{"formula": "defect chalcopyrite cadmium aluminum sulfide", "sg": "No. 82", "case": "ε_biax = +1.2% in the (110) plane", "xc": "DFT (r2SCAN)", "computed min. direct gap [eV]": 3.395, "measured": "unstrained CdAl2S4 (tetragonal, I-4): band gap 4.2 eV (approximate)"}
{"formula": "La4As2O3", "sg": "P-6m2", "xc": "DFT-PBE", "V/N [Å³ per atom]": 23.0}
{"formula": "MnBi2Te4", "sg": "R-3m", "xc": "DFT (LDA)", "enthalpy of formation [eV/atom]": -0.07}
{"formula": "Re2S3Te", "sg": "No. 156", "xc": "DFT (LDA)", "electronic density of states near the Fermi level (within about 0.2 eV) [states/eV per atom]": 0.822, "largest single-site spin moment (m_max) [μ_B]": 0.000}